Computed values

At the r2SCAN0 level, tetragonal NiPtHf2Ge2 (space group #115) (+2% isotropic strain within the (001) plane) shows a calculated energy band gap of 1.29 eV. According to DFT (PBE), rhombohedral CdCaLi4Ge2 (space group #166) (+1% isotropic strain within the (0001) plane) has a calculated energy band gap of 0.00 eV. At the DFT-LDA level, PbCdS2 (space group P3m1) (at 4.5 GPa) shows a calculated energy band gap of 0.84 eV. At the r2SCAN meta-GGA level, tetragonal Ti2PbCaO6 (space group #123) (at a pressure of 4 GPa) shows a calculated energy band gap of 2.39 eV.